FeZrSb [P63mc] | SCAN+rVV10 | net spin moment: 0.48 μ_B/atom
PtMn5 [C2/m] | DFT (PBEsol) (remark: doubtful) | net spin moment: 0.18 μ_B/atom
AlSn5Co6 [Cmmm] | DFT (PBEsol) | lowest ω_opt(Γ) (< 0 if imaginary): 91.30 cm⁻¹
C2H4N2O2 [P21/c], 6 GPa | r2SCAN+D3(BJ) | calculated bandgap: 3.55 eV